compound  space group  functional  remark  result
CsNpO6Pb2  R3  r2SCAN shifted to the HSE06 gap + SOC  -  calculated onset–gap separation (E_onset − E_gap) 0.05 eV; energy at which direct absorption first reaches 10 per micrometre 3.30 eV; direct absorption coefficient at 589 nm 0.00 per μm; ideal solar conversion efficiency of a 0.5 micron thick PV cell without phonon-assisted absorption 18.7 %
CaMoN2  P63/mmc  r2SCAN shifted to the HSE06 gap  -  calculated onset–gap separation (E_onset − E_gap) 1.27 eV; energy at which direct absorption first reaches 10 per micrometre 2.22 eV; direct absorption coefficient at 589 nm 5.4 per μm; ideal solar conversion efficiency of a 0.5 micron thick PV cell without phonon-assisted absorption 3.7 %
I4SnV  C2/m  r2SCAN+U+rVV10 shifted to the HSE06 gap  -  calculated onset–gap separation (E_onset − E_gap) 0.13 eV; energy at which direct absorption first reaches 10 per micrometre 3.29 eV; direct absorption coefficient at 589 nm 0.00 per μm; ideal solar conversion efficiency of a 0.5 micron thick PV cell without phonon-assisted absorption 8.8 %
Cs8As2Se  Immm  r2SCAN+rVV10 shifted to the HSE06 gap  -  calculated onset–gap separation (E_onset − E_gap) 0.52 eV; energy at which direct absorption first reaches 10 per micrometre 2.00 eV; ideal solar conversion efficiency of a 0.5 micron thick PV cell without phonon-assisted absorption 19.7 %
NiO6PaSr2  C2/m  r2SCAN+U shifted to the HSE06 gap  -  calculated onset–gap separation (E_onset − E_gap) 0.34 eV; energy at which direct absorption first reaches 10 per micrometre 3.00 eV; direct absorption coefficient at 589 nm 1.3 per μm; ideal solar conversion efficiency of a 0.5 micron thick PV cell without phonon-assisted absorption 16.5 %
Na2AgSrF8  P-1  r2SCAN shifted to the HSE06 gap  -  calculated onset–gap separation (E_onset − E_gap) 0.55 eV; energy at which direct absorption first reaches 10 per micrometre 2.33 eV; direct absorption coefficient at 589 nm 2.1 per μm; ideal solar conversion efficiency of a 0.5 micron thick PV cell without phonon-assisted absorption 19.9 %
BaDy2Te4  Pnma  r2SCAN+rVV10 shifted to the HSE06 gap  4f levels left out  calculated onset–gap separation (E_onset − E_gap) 0.76 eV; energy at which direct absorption first reaches 10 per micrometre 2.69 eV; direct absorption coefficient at 589 nm 1.0 per μm; ideal solar conversion efficiency of a 0.5 micron thick PV cell without phonon-assisted absorption 14.3 %
K4La3PuTe8  R-3m  r2SCAN+rVV10 shifted to the HSE06 gap  -  calculated onset–gap separation (E_onset − E_gap) 0.23 eV; energy at which direct absorption first reaches 10 per micrometre 3.36 eV; direct absorption coefficient at 589 nm 0.61 per μm; ideal solar conversion efficiency of a 0.5 micron thick PV cell without phonon-assisted absorption 15.2 %
Cr2O7Y2  I41/a  r2SCAN+U shifted to the HSE06 gap  -  calculated onset–gap separation (E_onset − E_gap) 0.27 eV; energy at which direct absorption first reaches 10 per micrometre 2.35 eV; direct absorption coefficient at 589 nm 0.00 per μm; ideal solar conversion efficiency of a 0.5 micron thick PV cell without phonon-assisted absorption 14.6 %
KLi2AcBi2  P-3m1  r2SCAN+rVV10 shifted to the HSE06 gap  -  calculated onset–gap separation (E_onset − E_gap) 0.44 eV; energy at which direct absorption first reaches 10 per micrometre 1.62 eV; direct absorption coefficient at 589 nm 49 per μm; ideal solar conversion efficiency of a 0.5 micron thick PV cell without phonon-assisted absorption 20.6 %
Cs2AgAuBr2Cl4  I4/mmm  r2SCAN+rVV10 shifted to the HSE06 gap  -  calculated onset–gap separation (E_onset − E_gap) 0.12 eV; energy at which direct absorption first reaches 10 per micrometre 1.18 eV; direct absorption coefficient at 589 nm 36 per μm; ideal solar conversion efficiency of a 0.5 micron thick PV cell without phonon-assisted absorption 28.2 %
Cs4F3O2  C2/c  r2SCAN+rVV10 shifted to the HSE06 gap  -  calculated onset–gap separation (E_onset − E_gap) 0.03 eV; energy at which direct absorption first reaches 10 per micrometre 6.92 eV; direct absorption coefficient at 589 nm 0.00 per μm; ideal solar conversion efficiency of a 0.5 micron thick PV cell without phonon-assisted absorption 3.2 %
CsLuGeSe3  P21/m  r2SCAN+rVV10 shifted to the HSE06 gap  -  calculated onset–gap separation (E_onset − E_gap) 0.15 eV; energy at which direct absorption first reaches 10 per micrometre 2.27 eV; direct absorption coefficient at 589 nm 2.4 per μm; ideal solar conversion efficiency of a 0.5 micron thick PV cell without phonon-assisted absorption 25.3 %
Co3FeO8  Cc  r2SCAN+U shifted to the HSE06 gap  -  calculated onset–gap separation (E_onset − E_gap) 0.01 eV; energy at which direct absorption first reaches 10 per micrometre 1.12 eV; direct absorption coefficient at 589 nm 27 per μm; ideal solar conversion efficiency of a 0.5 micron thick PV cell without phonon-assisted absorption 31.2 %
CsPo2Sc  P63/mmc  r2SCAN+rVV10 shifted to the HSE06 gap  -  calculated onset–gap separation (E_onset − E_gap) 0.52 eV; energy at which direct absorption first reaches 10 per micrometre 1.95 eV; direct absorption coefficient at 589 nm 15 per μm; ideal solar conversion efficiency of a 0.5 micron thick PV cell without phonon-assisted absorption 17.2 %
Eu2MgWO6  I4/m  r2SCAN shifted to the HSE06 gap  -  calculated onset–gap separation (E_onset − E_gap) 0.00 eV; energy at which direct absorption first reaches 10 per micrometre 1.43 eV; direct absorption coefficient at 589 nm 48 per μm; ideal solar conversion efficiency of a 0.5 micron thick PV cell without phonon-assisted absorption 30.1 %